When CdEuGeSe4 (Ama2, orthorhombic) is calculated with vdW-DF3-opt2, the cell volume per atom is 26.6 Å^3/atom.
When rock-salt baria is calculated with PBE, the ε∞ is 4.18. As measured, BaO (Fm-3m) has an electronic permittivity of 3.9 (square of refractive index).